Crystal & Space group & System & Theory & Result \\
\hline
Ag2PdO2 & Immm & (010) surface, 4.5 Å film & DFT-r2SCAN & mean NN distance 2.144 Å; film thickness measured between the outermost atomic centers 2.560 Å; shortest nearest-neighbor distance 2.040 Å \\
Al2Se5 & C2/m & sheet, 2 layers & HSE06+D3 & mean NN distance 2.404 Å; separation of the outermost nuclei along the surface normal 10.03 Å; mean layer spacing 6.539 Å \\